Calculated properties

- (0001) surface of β-Si3N4 bearing 6.0 NH2 and 6.0 NH per square nanometer, band of the wag of NH2 bonded to Hf (mixed with the torsion of NH2 bonded to Hf; one mode per cell) at the reacting site after the step N-HfCl2(NH2)* + NH3 → N-HfCl(NH2)2* + HCl (earlier: HfCl4 binds at N-H and loses Cl as HCl, then NH3 replaces the grafted group's Cl with NH2, releasing HCl), cell area 1.5 nm²: r2SCAN+rVV10 (remark: such values missed their lab check in r2SCAN+rVV10; the product may have lower forms; less sure, as it couples to atoms that were held) harmonic wavenumber 480 cm-1, harmonic wavenumber with D in place of H 369 cm-1
- bare (0001)-oriented Ru, band of the rock of CH3 bonded to three Ru (the lower in wavenumber of 2 such; one mode per cell) at the reacting site after the step GaMe3 → GaMe2* + Me*, cell area 1.0 nm²: rev-vdW-DF2 (remark: such values missed their lab check in r2SCAN+rVV10; the product may have lower forms) harmonic wavenumber 421 cm-1
- a-SiO2 terminated by OH at an areal density of 4.1 nm⁻², band of the C-C stretch of CH bonded to two C and Hf (the lower in wavenumber of 2 such; one mode per cell) at the reacting site after the step O-H* + O-Hf(C5H5)(NMe2)2* → (O)2Hf(C5H5)(NMe2)* + HNMe2 (earlier: HfCp(NMe2)3 binds at O-H and loses NMe2 as HNMe2), cell area 1.5 nm²: rev-vdW-DF2 (remark: such values missed their lab check in r2SCAN+rVV10; one small patch, and a learned potential made the glass; the product may have lower forms) harmonic wavenumber 1123 cm-1
- hydroxylated monoclinic HfO2(-111) with terminal and bridging OH densities of 2.3 and 2.3 nm⁻² respectively, band of the bend of OH bonded to two Hf (the 3rd highest in wavenumber of 6 such; one mode per cell) at the reacting site after the step O-H* + TaCl5 → O-TaCl4* + HCl, cell area 1.3 nm²: rev-vdW-DF2 (remark: such values missed their lab check in r2SCAN+rVV10; the product may have lower forms) harmonic wavenumber 937 cm-1
- α-Ge, O–B complex (O_i–B_Ge), at the measured lattice, charge -1, C1 but nearly Cs symmetry, local vibrational mode: the 3rd highest of 5, mainly a stretch of Ge-B: HSE06 harmonic wavenumber (64-site cell, one k-point) 558 cm-1
- bare Mo(110), band of the antisymmetric deformation of CH3 bonded to three Mo (the higher in wavenumber of 2 such; one mode per cell) at the reacting site after the step InMe3 → InMe2* + Me*, 1.1 nm² cell: r2SCAN+rVV10 (remark: such values missed their lab check in r2SCAN+rVV10; the product may have lower forms) harmonic wavenumber 1338 cm-1, harmonic wavenumber with D in place of H 970 cm-1
- hydroxyl-covered (0001) face of alpha-Al2O3 with 15.3 bridged OH groups/nm², loss peak (mostly the O-H stretch of OH bonded to two Al; the lower in wavenumber of 2 such) in the infrared difference spectrum (after less before, reacting groups only, field normal to the surface, 20 cm-1 line width) of the step O-H* + (O)2HfCl2* → (O)3HfCl* + HCl (earlier: HfCl4 binds at O-H and loses Cl as HCl, then the grafted group loses Cl as HCl to another O-H), cell area 1.4 nm²: r2SCAN+rVV10 (remark: such values missed their lab check in r2SCAN+rVV10; the product may have lower forms) harmonic wavenumber 3778 cm-1
- sphalerite-type CdTe, vacancy–F complex (V_Cd–F_Te), charge +1, Cs symmetry, local vibrational mode: the highest of 2 found about its light atoms, an asymmetric Cd-F-Cd stretch: HSE06 at r2SCAN's lattice (remark: the structure may be metastable in r2SCAN) harmonic wavenumber (64-site cell, one k-point) 348 cm-1
- Si(110) with adsorbed H covering the rest of the surface, band of the Ge-H stretch of GeH3 bonded to Ge (one mode per cell) at the reacting site after the step Ge2H6(g) → GeH3* + GeH3* (at two bonded surface atoms (bare Si and bare Ge)), cell area 1.3 nm²: r2SCAN+rVV10 (remark: the product may have lower forms) harmonic wavenumber 2167 cm-1, anharmonic wavenumber (Morse estimate) 2090 cm-1, harmonic wavenumber with D in place of H 1544 cm-1
- bare (110)-oriented W, band of the bend of CH bonded to two C and Ru (mixed with the C-C stretch of CH bonded to two C and Ru; the 3rd highest in wavenumber of 6 such; 2 modes per cell) at the reacting site after the step RuCp2 → Ru(C5H5)* + C5H5*, cell area 1.1 nm²: PBEsol (remark: such values missed their lab check in r2SCAN+rVV10; the product may have lower forms) harmonic wavenumber (intensity-weighted mean) 1035 cm-1
- wurtzite AlN (space group No. 186), Y–B complex (Y_Al–B_Al), charge -1, Cs symmetry, local vibrational mode: the highest of 3, mainly a stretch of N-B: RPBE at r2SCAN's lattice harmonic wavenumber 979 cm-1
- a-InGaZnO4 terminated by OH at an areal density of 6.9 nm⁻², loss peak (mostly the O-H stretch of OH bonded to Ga and In) in the infrared difference spectrum (after less before, reacting groups only, field normal to the surface, 20 cm-1 line width) of the step O-H* + SiH3(NiPr2) → O-SiH3* + HNiPr2, cell area 1.2 nm²: r2SCAN+rVV10 (remark: such values missed their lab check in r2SCAN+rVV10; one small patch, and a learned potential made the glass; the product may have lower forms) harmonic wavenumber 3767 cm-1
- hydroxylated bixbyite In2O3(111), with 3.4 bridging OH per nm², band of the Hf-O stretch of O bonded to Hf and three In (mixed with the symmetric In-O stretch of O bonded to Hf and three In; one mode per cell) at the reacting site after the step O-H* + HfCl4 → O-HfCl3* + HCl, 1.8 nm² cell: r2SCAN+rVV10 (remark: such values missed their lab check in r2SCAN+rVV10; the product may have lower forms) harmonic wavenumber 694 cm-1, harmonic wavenumber with D in place of H 703 cm-1
- hexagonal La2O3, H–Al complex (H_i–Al_La), charge -1, Cs symmetry, local vibrational mode: the 5th highest of 7: r²SCAN (remark: its lab check passed, but had no case like this) harmonic wavenumber 688 cm-1
- wurtzite GaN (space group No. 186), vacancy–Si complex (V_Ga–Si_Ga), charge 0, C1 symmetry, local vibrational mode: the highest of 7, mainly a stretch of N-Si: HSE06 at r2SCAN's lattice (remark: the ground state's spin is unsure) harmonic wavenumber 930 cm-1
- cubic Y2O3 (space group Ia-3), Hf on Y's site next to Si on Y's site, charge 0, C1 symmetry, local vibrational mode: the highest of 3: RPBE at r2SCAN's lattice (remark: its lab check passed, but had no case like this) harmonic wavenumber 736 cm-1